Computed values

Formula & Case & Theory & Remark & Result \\
\hline
substitutional carbon (C_O) with additional hydrogen near the a-Al2O3/a-In3GaZn2O8 heterointerface & depth in a-In3GaZn2O8 = 2.3 Å, relative to interface 1 & DFT-r2SCAN & one site in one model; a metastable level in HSE06; the glass itself may hold the carrier; includes a wider rearrangement of the stack; its depth differs with its charge; the same calculation in HSE06 missed its lab check & (+4/+3) charge transition level above the VBM of amorphous In3GaZn2O8 0.41 eV; (+2/+1) charge transition level above the VBM of amorphous In3GaZn2O8 0.78 eV \\
Zn replacing Hf near the interface of an amorphous HfO2 layer on amorphous In3GaZn2O8 & 5.8 Å from interface 2 in a-HfO2, coordinated by 6 O & HISS & one site in one model; a metastable level in HSE06; involves a charge at which the stack's own anions bond to each other; the same calculation in HSE06 missed its lab check & (0/-1) charge transition level above the VBM of amorphous In3GaZn2O8 1.84 eV \\